First-principles data

NaLiBa2F6 (space group Cmc2_1, orthorhombic) was studied in HSE06, where its computed least direct gap equals 8.23 eV.
Rb2DyCuSe3 (space group P6_3/mmc, hexagonal) was studied in HSE06 (remark: 4f levels left out), where its computed least direct gap equals 1.79 eV.
Within r2SCAN+rVV10, Ce3Au3Bi4 (space group I-43d, cubic) is found to have a computed least direct gap of 0.42 eV.
Within HSE06, AcSI (space group P4/nmm, tetragonal) is found to have a computed least direct gap of 3.82 eV.
LuHfHO3 (space group R3m, rhombohedral) was studied in HSE06, where its computed least direct gap equals 5.43 eV.
Within r2SCAN+rVV10, In5S5Cl (space group P21/m) is found to have a computed least direct gap of 1.43 eV.
Within HSE06, SrPb4Te5 (space group I4/mmm, tetragonal) is found to have a computed least direct gap of 1.45 eV.
NaH2(BH4) (space group Fdd2, orthorhombic) was studied in HSE06, where its computed least direct gap equals 7.83 eV, its density equals 0.76 g/cm³ and its energy above competing phases equals 36 meV/atom.
KCuTh(CN2)3 (space group P6_3, hexagonal) was studied in r2SCANh, where its computed least direct gap equals 3.49 eV, its computed band gap with spin-orbit coupling equals 3.38 eV, its density equals 3.87 g/cm³ and its energy above competing phases equals 9 meV/atom.
Within HSEsol, AcCuMgS3 (space group Cmcm, orthorhombic) is found to have a computed least direct gap of 2.48 eV, a density of 5.80 g/cm³ and an energy above competing phases of 4 meV/atom.
Within r2SCAN+rVV10, PaUO4Cl2 (space group P2_1/m, monoclinic) is found to have a computed least direct gap of 1.10 eV.
Within HSEsol, Rb2Pt3Se4 (space group C2/m) is found to have a computed least direct gap of 0.61 eV, a density of 6.74 g/cm³ and an energy above competing phases of 149 meV/atom.
Ba2CoO3I (space group Cmcm, orthorhombic) was studied in r2SCAN+U+rVV10, where its computed least direct gap equals 2.67 eV.
Within r2SCAN, Sr2BN2I (space group P2_1/m, monoclinic) is found to have a computed least direct gap of 3.17 eV.
Ra2BiTe (space group C2/m, monoclinic) was studied in HSE06, where its computed least direct gap equals 0.62 eV.
Within r2SCAN+U, LiMn3O2(BO3) (space group Ama2) is found to have a computed least direct gap of 1.64 eV.